Simulation summary

a-Al2O3/a-InGaZnO4 stack, added S atom (bonded to 2 O at 1.62 to 1.64 Å and 1 Al at 2.37 Å; 5.3 Å into the amorphous Al2O3 from the interface) at an O vacancy with added S (charge +4; 5.3 Å into the amorphous Al2O3 from the interface) in a stack; HSE06 hybrid DFT (remark: one small model of the interface; includes a wider rearrangement of the stack; atoms move off their sites); intrinsic-atomic-orbital (IAO) charge of S (ground state) 0.96 e